First-principles data

Compound; Symmetry; System; Theory; Result
SrSeO3; P21/m; -; r²SCAN with HSE06 band edges; Fermi-level limit for hole doping measured upward from the top of the valence band 0.81 eV
La3AlO; Pm-3m; (1 1 1) facet, terminated by a half layer of O, with La3Al beneath; r²SCAN+rVV10; surface energy σ 1.22 J/m2